DFT results

crystal & space group & case & theory & mean transverse strain [%] \\
\hline
FeO$_6$RuSr$_2$ & P4/mmm & +0.75% strain applied along the [110] axis & GGA-PBEsol & -0.214 \\